Sb2SeTe2(010) surface [C2/m, no. 12], 8.4 Å film; DFT-PBE; electron affinity 4.04 eV
BiSbTe3, sheet; DFT-HSE06; electron affinity 4.19 eV
Li4AgCl5 [I4/mmm], (100) surface, 5.6 Å film; DFT-PBEsol; electron affinity 2.80 eV
Mg2Pt3O8(0001) surface [R-3m, no. 166], 14.5 Å film; HSE06@PBE; electron affinity 4.92 eV
Ga2SeS [P3m1], sheet, 1 layer; DFT-r2SCAN (remark: doubtful); electron affinity 3.75 eV
SnPt2S2Se4 [C2, no. 5], 2D sheet, 1 layer; HSE06@PBE; electron affinity 4.11 eV
ordered Mg0.5Zn0.5O(10-10) surface [R-3m, no. 166], 3.5 Å film; DFT-PBE; electron affinity 4.10 eV
3R-WS2, 2D sheet, 1 layer; DFT (LDA); electron affinity 4.10 eV
InGaAlAs3(100) surface [Imm2, no. 44], 8.2 Å film; DFT-PBEsol; electron affinity 4.10 eV
ordered Mg0.75Zn0.25O(11-20) surface [P3m1, no. 156], 8.2 Å film; r2SCAN+D4; electron affinity 2.90 eV
Al3PN2(110) surface [Cmc21, no. 36], 5.0 Å film; DFT (LDA); electron affinity 4.20 eV
cuprite Cu2O(111) surface, 5.0 Å film; DFT-PBE; electron affinity 4.44 eV [measured: Cu2O (Pn-3m): electron affinity 3.1 eV (approximate value)]
BaCd2P2 [P-3m1], (11-20) surface, 6.7 Å film; DFT-PBE; electron affinity 3.33 eV
ordered Hf0.5Zr0.5SSe [C2/m, no. 12], 2D sheet, 2 layers; HSE06@PBE; electron affinity 4.93 eV
Sc2SeTe2 [R-3m, no. 166], 2D sheet, 2 layers; rev-vdW-DF2; electron affinity 5.20 eV
ordered In0.2Ga0.4Al0.4As(010) surface [Cm, no. 8], 4.1 Å film; PBE0@PBE; electron affinity 3.04 eV